compound	symmetry	system	theory	remark	result
tetragonal sodium palladium hydride Na2PdH4 (101) surface	I4/mmm	12.3 Å thick	mTASK	-	electron affinity 0.51 eV
cubic FeSeS (001) surface	P213	5.5 Å thick	LDA	doubtful: the result may owe much to the strain of another method's geometry	theoretical band gap 0.33 eV
orthorhombic hafnium cobalt silicide Hf3Co4Si4	Immm	neutral vacancy on the Hf sublattice (6-fold site), 33-site supercell, all Δμ = 0 relative to the elemental phases	PBEsol	-	formation energy 3.78 eV
Co7Cu3	P-6m2	Ag substituting for Cu (site 2 of 2), 11.1% Ag	PBEsol	-	density of states within about 0.4 eV of the Fermi level 1.002 states/eV per atom; spin polarisation near the Fermi level -53.64 %; net spin moment of the cell 32.34 μB; largest spin moment on one atom 1.566 μB
Ni4Cu3Zn	I4/mmm	(100) surface, 4.0 Å film	HISS	-	theoretical band gap 0.00 eV
orthorhombic intermetallic Ti3Ni (001) surface	Cmcm	4.1 Å thick	HSE06	-	work function 3.88 eV
hexagonal Sc6PtSeS	P-6	-	HSE06	-	density of states within about 0.4 eV of the Fermi level 0.723 states/eV per atom; highest zone-centre vibration of the computed cell 274.5 cm⁻¹; energy of mixing from Sc6PtSe2 and Sc6PtS2 in the P-62m structure 1.361 meV/atom
orthorhombic molybdenum rhodium phosphide MoRhP	Pnma	neutral P-on-Rh antisite defect, 24-site supercell, all Δμ = 0 relative to the elemental phases	PET-MAD-S 1.6 (machine-learned potential)	-	formation energy 2.82 eV